Simulation summary

crystal & symmetry & system & theory & result \\
\hline
In$_{2}$B$_{4}$N$_{3}$P$_{3}$ & Amm2, no. 38 & - & PBE+D3(BJ) & average volume per atom 15 Å³ per atom \\
GeSi2N4 & Imma & +2.25% shear strain between [010] and [001] & DFT-PBEsol & static k value 14 \\